1. B11 TiAg: r²SCAN (remark: the magnetic order is undecided) maximum magnetic moment on an individual atom 0.31 μ_B, saturation magnetization 0.00 T, magnitude of the spin polarization at the Fermi level 0.00 %, energetic preference for ferromagnetism over the lowest-lying alternative ordering -1 meV per magnetic atom
2. CeBiOS<sub>2</sub> in R-3m, No. 166: r2SCAN+rVV10 maximum magnetic moment on an individual atom 0.89 μ_B, saturation magnetization 0.00 T, energetic preference for ferromagnetism over the lowest-lying alternative ordering -4 meV per magnetic atom
3. franklinite (ZnFe<sub>2</sub>O<sub>4</sub>): HSE maximum magnetic moment on an individual atom 4.06 μ_B, saturation magnetization 1.55 T [measured: ordered moment = 4 μB (for Fe, 4.2 K); ZnFe2O4 (spinel, Fd-3m): saturation magnetisation = 0.276 T (film, nanostructure, sputtered, annealed 300 C in air, nanocrystalline, cation-disordered, field in plane)]
4. Y17FeMo6O36 in P1: r2SCAN+U (remark: the magnetic order is undecided) maximum magnetic moment on an individual atom 3.94 μ_B, saturation magnetization 0.01 T, energetic preference for ferromagnetism over the lowest-lying alternative ordering -26 meV per magnetic atom
5. CuCrHfS4 in Imma: r²SCAN maximum magnetic moment on an individual atom 2.76 μ_B, saturation magnetization 0.00 T, energetic preference for ferromagnetism over the lowest-lying alternative ordering -13 meV per magnetic atom
6. Ti<sub>20</sub>Ga<sub>7</sub>Sn<sub>8</sub> in Pmma, No. 51: r²SCAN (remark: the magnetic order is undecided) maximum magnetic moment on an individual atom 0.63 μ_B, saturation magnetization 0.00 T, magnitude of the spin polarization at the Fermi level 0.00 %, energetic preference for ferromagnetism over the lowest-lying alternative ordering -5 meV per magnetic atom
7. CoSc<sub>5</sub>S<sub>4</sub> in I4/m, No. 87: r²SCAN maximum magnetic moment on an individual atom 0.68 μ_B, saturation magnetization 0.00 T, magnitude of the spin polarization at the Fermi level 0.00 %
8. Ba2IrO5 in Pnma: r²SCAN maximum magnetic moment on an individual atom 1.02 μ_B, saturation magnetization 0.00 T, energetic preference for ferromagnetism over the lowest-lying alternative ordering -61 meV per magnetic atom
9. Ba<sub>6</sub>SrNi<sub>2</sub>W<sub>3</sub>O<sub>18</sub> in P-3m1, No. 164: r²SCAN maximum magnetic moment on an individual atom 1.68 μ_B, saturation magnetization 0.00 T, energetic preference for ferromagnetism over the lowest-lying alternative ordering -10 meV per magnetic atom
10. Ti3CoNi2Pt6 in P4/mmm: r²SCAN maximum magnetic moment on an individual atom 1.61 μ_B, saturation magnetization 0.00 T, magnitude of the spin polarization at the Fermi level 0.00 %, energetic preference for ferromagnetism over the lowest-lying alternative ordering -6 meV per magnetic atom
11. NaLa<sub>4</sub>Pd<sub>15</sub> in P4/mmm, No. 123: r²SCAN (remark: the magnetic order is undecided) maximum magnetic moment on an individual atom 0.25 μ_B, saturation magnetization 0.02 T, magnitude of the spin polarization at the Fermi level 14 %, energetic preference for ferromagnetism over the lowest-lying alternative ordering 0.0 meV per magnetic atom
12. SrLaMgFeO<sub>6</sub> in P2<sub>1</sub>/m, No. 11: r2SCAN+rVV10 maximum magnetic moment on an individual atom 2.31 μ_B, saturation magnetization 0.00 T, energetic preference for ferromagnetism over the lowest-lying alternative ordering -18 meV per magnetic atom